Calculated properties

| Compound | Space group | Functional | Result |
|---|---|---|---|
| Li10Zn4O9 | P42/nmc | r2SCAN shifted to the HSE06 gap | refractive index at 589 nm (across c) 1.78; refractive index at 589 nm (along c) 1.76 |
| Li2Ba2UN4 | C2/m | r2SCAN shifted to the HSE06 gap | refractive index at 589 nm (at 16° from c) 2.88; refractive index at 589 nm (along b) 3.23; refractive index at 589 nm (at 37° from a) 3.33 |
| Ba2SnBi2 | Cmc21 | r2SCAN+rVV10 shifted to the HSE06 gap | refractive index at 589 nm (along a) 4.31; refractive index at 589 nm (along b) 3.88; refractive index at 589 nm (along c) 4.27 |
| Cs2NpNb3O12 | R-3m | r2SCAN shifted to the HSE06 gap + SOC | refractive index at 589 nm (across c) 2.26; refractive index at 589 nm (along c) 2.21 |
| BaSrFe4O8 | Imm2 | r2SCAN+U shifted to the HSE06 gap | refractive index at 589 nm (along a) 2.00; refractive index at 589 nm (along b) 2.02; refractive index at 589 nm (along c) 2.00 |
| 12R-Ba4ZrRu3O12 | - | r2SCAN shifted to the HSE06 gap | refractive index at 589 nm (across c) 2.01; refractive index at 589 nm (along c) 2.18 |
| Sr4Bi6Se13 | P21/m | r2SCAN shifted to the HSE06 gap + SOC | refractive index at 589 nm (along b) 4.18; refractive index at 589 nm (at 14° from a) 3.82; refractive index at 589 nm (at 13° from c) 3.94 |
| Tl2AlPu3O12 | C2/m | r2SCAN shifted to the HSE06 gap | refractive index at 589 nm (along c) 2.31; refractive index at 589 nm (perpendicular to the bc plane) 2.39; refractive index at 589 nm (along b) 2.73 |
| LiYAs2O7 | C2 | r2SCAN shifted to the HSE06 gap | refractive index at 589 nm (at 8° from a) 1.71; refractive index at 589 nm (nearly perpendicular to the ab plane) 1.72; refractive index at 589 nm (along b) 1.73 |
| Ba3P14 | P21/c | r2SCAN shifted to the HSE06 gap | refractive index at 589 nm (along b) 3.01; refractive index at 589 nm (at 14° from c) 3.02; refractive index at 589 nm (at 46° from a) 3.13 |
| Ba4InIrO8 | Cmmm | r2SCAN shifted to the HSE06 gap | refractive index at 589 nm (along a) 2.25; refractive index at 589 nm (along b) 2.33; refractive index at 589 nm (along c) 2.22 |
| Cs2Rb3ReO6 | C2/m | r2SCAN shifted to the HSE06 gap | refractive index at 589 nm (at 10° from a) 2.01; refractive index at 589 nm (along b) 2.02; refractive index at 589 nm (nearly perpendicular to the ab plane) 2.06 |
| Li2SrSnO4 | I-42m | r2SCAN shifted to the HSE06 gap | refractive index at 589 nm (across c) 1.83; refractive index at 589 nm (along c) 1.87 |
| Bi2NpMoO8 | Cmmm | r2SCAN shifted to the HSE06 gap | refractive index at 589 nm (along a) 2.87; refractive index at 589 nm (along b) 2.81; refractive index at 589 nm (along c) 2.87 |
| C18H24N2O4 | P-1 | r2SCAN+rVV10 shifted to the HSE06 gap | refractive index at 589 nm (at 62° from a) 1.50; refractive index at 589 nm (at 23° from c) 1.77; refractive index at 589 nm (at 29° from b) 1.79 |
| Sr2MgBiSb | Cmc21 | r2SCAN+rVV10 shifted to the HSE06 gap | refractive index at 589 nm (along a) 3.85; refractive index at 589 nm (along b) 3.90; refractive index at 589 nm (along c) 3.81 |
| CdCr2PaO8 | I-4m2 | r2SCAN+U shifted to the HSE06 gap | refractive index at 589 nm (across c) 2.31; refractive index at 589 nm (along c) 2.63 |
| RbCeF4 | Pnma | r2SCAN+U shifted to the HSE06 gap | refractive index at 589 nm (along a) 1.51; refractive index at 589 nm (along b) 1.52; refractive index at 589 nm (along c) 1.51 |
| K4RuH6 | R-3c | r2SCAN shifted to the HSE06 gap | refractive index at 589 nm (across c) 1.86; refractive index at 589 nm (along c) 1.87 |
| CsCuSeBr6 | C2 | r2SCAN+rVV10 shifted to the HSE06 gap | refractive index at 589 nm (nearly perpendicular to the ab plane) 2.45; refractive index at 589 nm (at 8° from a) 3.69; refractive index at 589 nm (along b) 3.76 |
| C14H18Cl2N2O2Pd | P21/c | r2SCAN+rVV10 shifted to the HSE06 gap | refractive index at 589 nm (at 30° from a) 1.71; refractive index at 589 nm (along b) 1.88; refractive index at 589 nm (at 34° from c) 2.01 |
| Er4Si2O7S3 | I41/amd | r2SCAN shifted to the HSE06 gap | refractive index at 589 nm (across c) 2.22; refractive index at 589 nm (along c) 2.23 |
| InRhO3 | Pnma | r2SCAN shifted to the HSE06 gap | refractive index at 589 nm (along a) 2.85; refractive index at 589 nm (along b) 2.91; refractive index at 589 nm (along c) 2.83 |
| AgZnInF6 | P-31c | r2SCAN shifted to the HSE06 gap | refractive index at 589 nm (across c) 1.54; refractive index at 589 nm (along c) 1.52 |